[DFT-r2SCAN] amorphous InGaZnO4, In atom (bonded to 5 O; to 6 O without the defect; 3.70 Å from the defect) at interstitial H (charge -1; as a hydroxyl; nearest metals Ga at 2.2 Å, Zn at 2.3 Å, Ga at 2.7 Å, Ga at 2.7 Å and In at 3.0 Å) (remark: such values missed their lab check, which had only other elements; a learned potential made the glass; metals trap two of the electrons, and in HSE06 such forms are almost never as stable as charge +1): quadrupole coupling C_Q of ¹¹⁵In = 267 MHz, field-gradient asymmetry η = 0.49
[LAK on r2SCAN geometries] amorphous In2O3, In atom (bonded to 6 O; 3.85 Å from the defect) at an O vacancy holding one H (charge +1; as H on metal; the missing O was bonded to 3 In; nearest metals In at 2.1 Å, In at 2.3 Å, In at 3.1 Å, In at 3.7 Å and In at 3.9 Å) (remark: such values missed their lab check, which had only other elements; a learned potential made the glass; includes a lasting rearrangement of the glass): quadrupole coupling C_Q of ¹¹⁵In = 73 MHz
[HSE06 on r2SCAN geometries] a-InGaZnO (In:Ga:Zn = 1:2:1), In atom (with a share of the trapped electrons; neighbours O at 2.16, 2.16 and 2.17 Å; nearest metal Ga at 2.75 Å; 1.55 Å from the defect) at an O vacancy (charge 0; the missing O was bonded to 1 In and 2 Ga; nearest metals In at 1.6 Å, Ga at 1.7 Å, Ga at 2.1 Å, Ga at 3.5 Å and Ga at 3.7 Å) (remark: such values missed their lab check, which had only other elements; a learned potential made the glass): quadrupole coupling C_Q of ¹¹⁵In = -407 MHz, field-gradient asymmetry η = 0.37
[LAK on r2SCAN geometries] amorphous In-Ga-Zn oxide (In:Ga:Zn = 4:1:1), In atom (bonded to 5 O; to 6 O without the defect; 2.39 Å from the defect) at an O vacancy (charge 0; the missing O was bonded to 3 In and 1 Zn; nearest metals In at 1.9 Å, In at 2.0 Å, In at 2.4 Å, Zn at 2.7 Å and Ga at 3.6 Å) (remark: such values missed their lab check, which had only other elements; a learned potential made the glass; it may ionize in a larger cell): quadrupole coupling C_Q of ¹¹⁵In = -351 MHz
[DFT-r2SCAN] non-crystalline In-Ga oxide of metal composition In:Ga = 3:1, In atom (neighbours O at 2.17, 2.17, 2.23, 2.24, 2.27 and 2.62 Å; H at 2.00 Å; nearest metal In at 3.29 Å; 2.0 Å from the defect) at an O vacancy holding one H (charge +1; as H on metal; the missing O was bonded to 3 In; nearest metals In at 2.0 Å, In at 2.1 Å, In at 2.2 Å, In at 3.7 Å and In at 3.7 Å) (remark: such values missed their lab check, which had only other elements; a learned potential made the glass): quadrupole coupling C_Q of ¹¹⁵In = 120 MHz, field-gradient asymmetry η = 0.79
[DFT-r2SCAN] a-InGaZnO (In:Ga:Zn = 2:1:2), In atom (neighbours O at 2.05, 2.19, 2.21, 2.31 and 2.49 Å; H at 1.84 Å; nearest metal In at 2.94 Å; 1.84 Å from the defect) at an O vacancy holding one H (charge -1; as H on metal; the missing O was bonded to 2 In and 2 Zn; nearest metals In at 2.2 Å, In at 2.2 Å, Zn at 2.5 Å, Zn at 2.9 Å and Zn at 3.0 Å) (remark: such values missed their lab check, which had only other elements; a learned potential made the glass; it may ionize in a larger cell; metals trap two of the electrons, and in HSE06 such forms are almost never as stable as charge +1; includes a lasting rearrangement of the glass): quadrupole coupling C_Q of ¹¹⁵In = -359 MHz, field-gradient asymmetry η = 0.42
[HSE06 on r2SCAN geometries] amorphous In-Ga-Zn oxide (In:Ga:Zn = 3:1:1), In atom (bonded to 6 O; 3.43 Å from the defect) at an O vacancy (charge +2; the missing O was bonded to 1 In and 2 Ga; nearest metals Ga at 2.0 Å, In at 2.1 Å, Ga at 2.3 Å, Zn at 2.7 Å and In at 3.4 Å) (remark: such values missed their lab check, which had only other elements; a learned potential made the glass): quadrupole coupling C_Q of ¹¹⁵In = -219 MHz
[DFT-r2SCAN] a-InGaZnO (In:Ga:Zn = 2:1:1), In atom (bonded to 5 O at 2.04 to 2.45 Å), undefected host, quenched structure no. 3 (remark: such values missed their lab check, which had only other elements; a learned potential made the glass; the sign means little, as η is near 1): quadrupole coupling C_Q of ¹¹⁵In = -191 MHz, field-gradient asymmetry η = 0.92